Calculated properties

Task: estimate the DFT-PBE result for TaNb3N4 (Imm2).
Answer: density of states within about 0.4 eV of the Fermi energy 0.197 states/eV per atom

Q: What does DFT-PBE give for TaNbN2 (Imm2)?
A: The density of states within about 0.4 eV of the Fermi energy is 0.087 states/eV per atom.